| formula | symmetry | method | real part of the dielectric constant at a wavelength of 633 nm | ε$_{2}$ at 633 nm |
|---|---|---|---|---|
| monoclinic La$_{4}$SBr$_{5}$ | C2/m | r2SCAN+rVV10 | -1.1 | 5.8 |
| rhombohedral PtSiBi | R$\bar{3}$m | r2SCAN+rVV10 | -4.0 | 19 |
| tetragonal CuCrCaAs$_{2}$ | I$\bar{4}$m2 | r2SCAN | 6.9 | 9.1 |
| monoclinic BiPd$_{2}$Ba$_{2}$ | C2/c | r2SCAN+rVV10 | 3.5 | 13 |
| orthorhombic Zn$_{5}$Co$_{3}$ | Cmmm | r2SCAN | 1.3 | 13 |
| hexagonal MnPtGa | P63/mmc | r2SCAN | -2.4 | 15 |
| cubic BiSn$_{4}$Mg$_{8}$ | Pm$\bar{3}$m | r2SCAN | 11 | 22 |
| tetragonal Zr$_{11}$Sb$_{18}$ | I$\bar{4}$2d | r2SCAN | 9.0 | 18 |
| Zr3Sn | Cmcm | r2SCAN | 1.7 | 21 |
| trigonal Co$_{2}$CaP$_{2}$ | P$\bar{3}$m1 | r2SCAN | -5.0 | 17 |
| tetragonal GaW$_{2}$Si$_{3}$ | P4mm | r2SCAN | 17 | 7.9 |
| hexagonal Au$_{4}$Na$_{6}$K | P$\bar{6}$m2 | r2SCAN | -1.5 | 4.3 |